First-principles data

Calculations on a freestanding HfO2 membrane with (101) faces and 8 cation layers, derived from the polar oIII polymorph (Pca2_1) (polar axis c, 1×2 cell, with 3 × (OH⁻ added on the positive face and H⁺ added on the negative face) per 73 Å² cell) with r²SCAN+rVV10 (remark: not checked against measurements) yield a bulk-referenced out-of-plane strain between cation planes 7 and 8 (labeled from the face with positive bound polarization charge) of -5.9 %.
With r²SCAN+rVV10, we obtain for a freestanding ZrO2 membrane with (101) faces and 16 cation layers, derived from the polar oIII polymorph (Pca2_1) (polar axis c, bare, faces named by its polarization as cut) (remark: this method missed its lab check; the film left that phase as it relaxed, and what it became depends on the search) a bulk-referenced out-of-plane strain between cation planes 7 and 8 (labeled from the face with positive bound polarization charge) of -0.8 %, a bulk-referenced out-of-plane strain between cation planes 8 and 9 (labeled from the face with positive bound polarization charge) of -0.8 %, a bulk-referenced out-of-plane strain between cation planes 9 and 10 (labeled from the face with positive bound polarization charge) of -0.8 %, a bulk-referenced out-of-plane strain between cation planes 10 and 11 (labeled from the face with positive bound polarization charge) of -0.8 %, a bulk-referenced out-of-plane strain between cation planes 11 and 12 (labeled from the face with positive bound polarization charge) of -1.2 % and a bulk-referenced out-of-plane strain between cation planes 12 and 13 (labeled from the face with positive bound polarization charge) of 0.4 %.
Calculations on a free-standing (001) film of 8 cation layers cut from polar orthorhombic (Pca21) Hf0.5Zr0.5O2 (polar axis c, Hf and Zr in alternate planes, bare, faces named by its polarization as cut) with r²SCAN+rVV10 (remark: this method missed its lab check; the film left that phase as it relaxed, and what it became depends on the search) yield a bulk-referenced out-of-plane strain between cation planes 7 and 8 (labeled from the face with positive bound polarization charge) of 8.3 %.